DFT results

| Crystal | Symmetry | System | Method | Remark | Electron effective mass [mₑ] | observed |
|---|---|---|---|---|---|---|
| InGaAlN3 | No. 8 | - | DFT-PBEsol | - | 0.15 | - |
| Rh2O3(II)-type diindium trioxide | - | ε_biax = +1% in the (001) plane | DFT-PBE | - | 0.12 | unstrained In2O3 (cubic, Ia-3): electron mass 0.3 m_e |
| KBiO2 | No. 166 | - | DFT-PBEsol | - | 0.34 | - |
| Hf2ZrGeO8 | No. 8 | - | DFT-PBEsol | - | 0.98 | - |
| Cu2Cd3P10 | No. 160 | +0.5% uniaxial deformation along [1-100] | DFT-PBEsol | doubtful | 0.22 | - |
| MgTi2P2O10 | No. 14 | - | DFT-PBE | doubtful | 3.36 | - |
| ordered W0.5Mo0.5O3 | No. 4 | ε_biax = +2% in the (001) plane | DFT-PBEsol | doubtful | 0.41 | - |
| mercury dibromide | - | 2D slab | GLLB-SC | - | 0.64 | - |
| disodium peroxide | No. 189 | - | DFT (r2SCAN) | - | 0.71 | - |
| Y3Si6N11 | No. 100 | -2% uniaxial deformation along [001] | mBJ | - | 2.18 | - |
| Ba2SbTaO6 | No. 148 | - | DFT-PBEsol | - | 0.46 | - |
| HfSiC2 | No. 186 | ε_biax = -0.8% in the (0001) plane | DFT-PBE | - | 0.30 | - |
| fluorite-type barium dichloride | - | - | PBE+D3(BJ) | - | 0.33 | - |
| demicheleite-(Cl) (BiSCl) | Pnma | at 3 GPa | PBE+D3(BJ) | - | 1.05 | - |
| ScAuC | P63mc | - | DFT-PBE | - | 0.26 | - |
| ordered Si2.5Ge0.5N4 | No. 6 | ε_biax = +2% in the (001) plane | DFT-PBE | - | 0.45 | - |
| MoSeTe | Pm | +1.6% biaxial strain in the (001) plane | PBE+D2 | - | 0.79 | - |
| TaVO5 | No. 11 | ε_biax = +1.2% in the (001) plane | DFT-PBE | - | 2.62 | - |
| LuBiAl2O6 | No. 123 | - | DFT (LDA) | - | 0.33 | - |
| ordered MoTe0.5S1.5 | No. 8 | under uniaxial strain of +3% in the [001] direction, other dimensions fixed | PBE+D3(BJ) | - | 0.64 | - |
| Sb2SSeI2 | - | 2D slab, both in-plane lattice constants changed by -3% | PBE+D3 | - | 0.51 | - |
| SnSi2O6 | No. 21 | external pressure of 2.5 GPa | DFT (r2SCAN) | - | 0.62 | - |
| Sc3In3AlN7 | Cm | +2% biaxial strain in the (001) plane | DFT-PBE | doubtful | 0.19 | - |
| ordered AlP0.5As0.5 | No. 160 | external pressure of 2 GPa | DFT-PBE | - | 0.32 | - |
| bismuth(III) oxybromide | No. 62 | - | r2SCAN+D4 | - | 0.59 | - |
| TiGeO4 | No. 216 | same cell size and shape as SiGeO4 | MS2 | - | 0.76 | - |
| Ba2ZrSnO6 | P4/mmm | - | DFT-PBE | - | 0.30 | - |
| ordered Hf0.25Zr0.75O2 | No. 65 | - | DFT-PBEsol | - | 0.79 | - |
| TiGeN2O | Cc | - | DFT-PBE | doubtful | 2.06 | - |
| ordered MoS1.5Se0.5 | No. 156 | ε_biax = -1.5% in the (0001) plane | DFT (LDA) | - | 0.50 | - |
| ordered In0.75Ga0.25P | No. 38 | ε_biax = -1.5% in the (001) plane | DFT-PBEsol | - | 0.07 | - |
| ordered In0.5Al0.5N | No. 156 | +3% uniaxial deformation along [0001] | DFT (LDA) | - | 0.12 | - |